Formula	Case	Functional	Remark	Result
low-density a-InGaZnO4 (ρ = 5.24 g/cm³)	O atom (bonded to 1 Ga and 2 Zn; 3.44 Å from the defect) at an O vacancy (charge +2; the missing O was bonded to 1 In, 1 Ga and 1 Zn; nearest metals Ga at 2.1 Å, In at 2.4 Å, Zn at 2.4 Å, Zn at 2.8 Å and In at 3.2 Å)	HSE06 on r2SCAN geometries	such values missed their lab check; a learned potential made the glass	C_Q (e²qQ/h) of ¹⁷O 4.38 MHz
amorphous In-Ga-Zn-O (In:Ga:Zn = 2:1:1)	O atom (bonded to 2 In and 1 Ga; 3.77 Å from the defect) at interstitial H (charge -1; as a hydroxyl; nearest metals Ga at 2.4 Å, In at 2.5 Å, In at 2.6 Å, Zn at 2.7 Å and In at 3.0 Å)	DFT-r2SCAN	such values missed their lab check; a learned potential made the glass; it may ionize in a larger cell; metals trap two of the electrons, and in HSE06 such forms are almost never as stable as charge +1	C_Q (e²qQ/h) of ¹⁷O 4.02 MHz; η_Q 0.58
amorphous In-Ga-Zn-O (In:Ga:Zn = 2:2:1)	O atom (bonded to 1 In and 2 Ga at 1.80 to 2.10 Å), defect-free, quenched sample 1	LAK on r2SCAN geometries	such values missed their lab check; a learned potential made the glass	C_Q (e²qQ/h) of ¹⁷O 4.77 MHz
In2O3 in the amorphous phase	O atom (bonded to 4 In; 3.31 Å from the defect) at interstitial H (charge +1; as a hydroxyl; nearest metals In at 2.5 Å, In at 2.5 Å, In at 2.6 Å, In at 2.7 Å and In at 2.8 Å)	DFT-r2SCAN	such values missed their lab check; a learned potential made the glass	C_Q (e²qQ/h) of ¹⁷O -1.69 MHz; η_Q 0.55
amorphous Ga2O3	O atom (bonded to 4 Ga; 3.08 Å from the defect) at an O vacancy holding one H (charge +1; as H on metal; the missing O was bonded to 3 Ga; nearest metals Ga at 1.7 Å, Ga at 2.0 Å, Ga at 2.0 Å, Ga at 2.9 Å and Ga at 3.1 Å)	DFT-r2SCAN	such values missed their lab check; a learned potential made the glass; the sign means little, as η is near 1	C_Q (e²qQ/h) of ¹⁷O 2.38 MHz; η_Q 0.90
a-InGaO (In:Ga = 1:1)	O atom (bonded to 1 In and 2 Ga; 3.28 Å from the defect) at an O vacancy (charge 0; the missing O was bonded to 2 In and 1 Ga; nearest metals In at 1.8 Å, In at 2.3 Å, Ga at 3.0 Å, Ga at 3.1 Å and Ga at 3.3 Å)	DFT-r2SCAN	such values missed their lab check; a learned potential made the glass; the sign means little, as η is near 1	C_Q (e²qQ/h) of ¹⁷O 5.02 MHz; η_Q 0.91
amorphous In-Ga-Zn oxide (In:Ga:Zn = 4:2:3)	O atom (bonded to 2 In, 1 Ga and 1 Zn; 2.62 Å from the defect) at an O vacancy holding one H (charge -1; as H on metal; the missing O was bonded to 3 In and 1 Zn; nearest metals In at 2.2 Å, In at 2.2 Å, Zn at 2.3 Å, In at 2.3 Å and Ga at 3.2 Å)	HSE06 on r2SCAN geometries	such values missed their lab check; a learned potential made the glass; it may ionize in a larger cell; metals trap two of the electrons, and in HSE06 such forms are almost never as stable as charge +1	C_Q (e²qQ/h) of ¹⁷O 1.51 MHz
amorphous In-Ga-Zn oxide (In:Ga:Zn = 10:1:1)	O atom (neighbours Ga at 1.86 Å (which has 4 O), In at 2.06 Å (5 O), In at 2.17 Å (3 O); 3.22 Å from the defect) at an O vacancy (charge 0; the missing O was bonded to 3 In; nearest metals In at 1.4 Å, In at 2.1 Å, In at 2.2 Å, In at 3.2 Å and In at 3.6 Å)	LAK on r2SCAN geometries	such values missed their lab check; a learned potential made the glass	C_Q (e²qQ/h) of ¹⁷O 5.63 MHz; η_Q 0.38
amorphous In-Ga-Zn-O (In:Ga:Zn = 1:1:4)	O atom (bonded to 1 In and 3 Zn; 2.28 Å from the defect) at interstitial H (charge +1; as a hydroxyl; nearest metals In at 2.5 Å, Zn at 2.5 Å, Zn at 2.5 Å, Zn at 2.7 Å and In at 2.8 Å)	DFT-r2SCAN	such values missed their lab check; a learned potential made the glass; includes a lasting rearrangement of the glass	C_Q (e²qQ/h) of ¹⁷O 3.28 MHz; η_Q 0.42
amorphous In-Ga-Zn-O (In:Ga:Zn = 4:1:1)	O atom (bonded to 3 In; 2.25 Å from the defect) at interstitial H (charge -1; as H on metal; nearest metals Zn at 1.6 Å, In at 1.8 Å, In at 3.0 Å, Ga at 3.2 Å and In at 3.2 Å)	HSE06 on r2SCAN geometries	such values missed their lab check; a learned potential made the glass; usually not the lowest form at this charge	C_Q (e²qQ/h) of ¹⁷O 3.76 MHz
amorphous In-Ga-Zn oxide (In:Ga:Zn = 3:1:1)	O atom (bonded to 2 In and 1 Ga; 3.63 Å from the defect) at an O vacancy (charge +2; the missing O was bonded to 2 In and 1 Ga; nearest metals Ga at 1.9 Å, In at 2.2 Å, In at 2.2 Å, In at 3.4 Å and In at 3.8 Å)	DFT-r2SCAN	such values missed their lab check; a learned potential made the glass; includes a lasting rearrangement of the glass	C_Q (e²qQ/h) of ¹⁷O 5.01 MHz; η_Q 0.47
amorphous In-Ga-Zn-O (In:Ga:Zn = 5:1:6)	O atom (bonded to 4 In; 2.91 Å from the defect) at interstitial H (charge -1; as a hydroxyl; nearest metals Zn at 2.3 Å, In at 2.6 Å, In at 2.8 Å, Zn at 2.9 Å and In at 2.9 Å)	DFT-r2SCAN	such values missed their lab check; a learned potential made the glass; it may ionize in a larger cell; metals trap two of the electrons, and in HSE06 such forms are almost never as stable as charge +1	C_Q (e²qQ/h) of ¹⁷O -3.45 MHz; η_Q 0.81
amorphous In-Zn oxide (In:Zn = 1:5)	O atom (bonded to 1 In and 4 Zn at 1.91 to 2.31 Å), defect-free, quenched sample 2	HSE06 on r2SCAN geometries	such values missed their lab check; a learned potential made the glass	C_Q (e²qQ/h) of ¹⁷O 2.62 MHz
amorphous In-Ga oxide (In:Ga = 1:5)	O atom (bonded to 3 Ga; 2.84 Å from the defect) at an O vacancy holding one H (charge -1; as H on metal; the missing O was bonded to 3 Ga; nearest metals Ga at 1.6 Å, In at 1.8 Å, Ga at 2.1 Å, Ga at 3.1 Å and Ga at 3.4 Å)	HSE06 on r2SCAN geometries	such values missed their lab check; a learned potential made the glass; metals trap two of the electrons, and in HSE06 such forms are almost never as stable as charge +1	C_Q (e²qQ/h) of ¹⁷O 6.84 MHz
amorphous In-Ga-Zn-O (In:Ga:Zn = 3:1:2)	O atom (bonded to 2 In, 1 Ga and 1 Zn at 1.93 to 2.47 Å), defect-free, quenched sample 4	DFT-r2SCAN	such values missed their lab check; a learned potential made the glass	C_Q (e²qQ/h) of ¹⁷O 1.86 MHz; η_Q 0.65
amorphous In-Ga-Zn-O (In:Ga:Zn = 5:1:3)	O atom (bonded to 2 In and 2 Zn; 3.80 Å from the defect) at interstitial H (charge -1; as H on metal; nearest metals In at 1.8 Å, In at 2.3 Å, In at 2.4 Å, Zn at 2.7 Å and In at 3.4 Å)	LAK on r2SCAN geometries	such values missed their lab check; a learned potential made the glass; usually not the lowest form at this charge; includes a lasting rearrangement of the glass	C_Q (e²qQ/h) of ¹⁷O 2.27 MHz